According to r2SCAN, Ta₄GaGe (space group P4/mcc) has a mean interband ε2 from 800 to 2500 nm of 28.
According to r2SCAN, ScHf₃Zn₄ (space group Pmmm) has an interband ε2 (3 eV) of 13 and an interband ε2 (5 eV) of 7.2.
At the r2SCAN level, Er₅Pt₂Bi (space group I4/mcm) shows a formation energy of -1.06 eV per atom.
According to r2SCAN+U, quadruple perovskite DyCu₃Fe₄O₁₂ (space group Im3̄) has an electrons per atom (filled shells, O 2p) of 5.0 and a band centre from the valence band top (filled shells, O 2p) of -3.04 eV.
According to r2SCAN+U, BaMn₂(PO₄)₂ (space group R3̄) has a distance to the next valence band of its spin of 0.15 eV.
According to r2SCAN, WRuB (space group Pnma) has an absorption of a small sphere in water (400 to 700 nm) of 8.4 μm²/μm³ and an absorption of a small sphere in water (700 to 1350 nm) of 3.2 μm²/μm³.
According to r2SCAN+rVV10, ZnICl (space group Cmmm) has a mean Bader charge (Zn) of 0.98 e, a mean Bader charge (I) of -0.37 e and a mean Bader charge (Cl) of -0.61 e.
At the r2SCAN+rVV10 level, Y₂CuInTe₄ (space group Cmcm) shows an electrons per atom (filled shells, Te 5s) of 1.7, a band centre from the valence band top (filled shells, Te 5s) of -11.38 eV, an electrons per atom (filled shells, Te 5p) of 4.6 and a band centre from the valence band top (filled shells, Te 5p) of -2.94 eV.
At the r2SCAN + spin-orbit coupling level, Tl₂CuCl₂F₂ (space group Cmce) shows an orbital moments (spins along a, Cu) of 0.040 μB and an orbital moments (spins along c, Cu) of 0.049 μB.
At the r2SCAN level, TaNiRhPd (space group Pmmm) shows a permittivity at 633 nm (ε1) of 22 and a permittivity at 633 nm (ε2) of 46.
According to r2SCAN + spin-orbit coupling, MgMnNi₄ (space group F4̄3m) has an orbital moments (spins along a, Mn) of 0.006 μB and an orbital moments (spins along a, Ni) of 0.040 μB.
At the r2SCAN+rVV10 level, CuZnMnSnSe4 (space group I-4) shows an elastic constant (C16) of -1.1 GPa.
At the r2SCAN level, MgTi₂Mo (space group P4/mmm) shows a formation energy of -0.02 eV per atom.
At the r2SCAN+U+rVV10 level, Tl₃W₂Cl₉ (space group P6₃/mmc) shows a band centre from the valence band top (filled shells, Cl 3p) of -2.91 eV.
According to r2SCAN, Sr₂Si₅N₈ (space group Pmn2₁) has an electron mass (along c) of 0.68 m_e, an electron mass (along a) of 1.4 m_e and an electron mass (along b) of 3.2 m_e.
At the r2SCAN level, Sc₃TiPt₄ (space group I4/mmm) shows a mean Bader basin volume (Sc) of 10.0 Å³, a mean Bader basin volume (Ti) of 9.8 Å³ and a mean Bader basin volume (Pt) of 24.6 Å³.